Calculated properties

Formula & Case & Theory & Remark & Log10 of the equilibrium fractional coverage by the intact molecule, ignoring reactions (250 °C) \\
\hline
surface-chlorinated (-111)-oriented monoclinic HfO$_2$ carrying 2.3 terminally bound and 6.9 bridge-bonded Cl per nm² & tetrakis(ethylmethylamido)hafnium adsorbed, 1.31 nm² cell, gas at 10 Pa & transition-state theory on r²SCAN+rVV10 & not checked against measurements; includes the strain of a crowded layer & -8.2 \\